Within hybrid DFT (HSE06), AgAu3Hg4S4 [P-1] (-1.5% biaxial strain in the (100) plane) is found to have a largest Hg–ligand distance in the first coordination shell of 2.620 Å and an out-of-plane strain normal to (100) of 1.245 %.

Within DFT (r2SCAN), Cd2Hg3S2Te3 [Imm2] (at 1.5 GPa) is found to have a largest Hg–ligand distance in the first coordination shell of 3.124 Å and a relative change in volume ΔV/V0 of -2.756 %.

MgZn3Hg2Te6 [C2] (+1.6% biaxial strain in the (001) plane) was studied in hybrid DFT (HSE06), where its largest Hg–ligand distance in the first coordination shell equals 2.848 Å and its out-of-plane strain normal to (001) equals -1.927 %.

orthorhombic CdHgS₂ [Pna2₁] (ε_biax = +0.75% in the (001) plane) was studied in hybrid DFT (HSE06), where its largest Hg–ligand distance in the first coordination shell equals 2.577 Å and its out-of-plane strain normal to (001) equals -0.654 %.